Simulation summary

Crystal	Symmetry	Case	Functional	Remark	Electron affinity [eV]
InGaN2	P3m1	(11-20) surface, 10.1 Å film	PBE+D3(BJ)	-	4.6
Mo₄Te₅Se₃	-	2D form	hybrid DFT (HSE06)	doubtful	3.8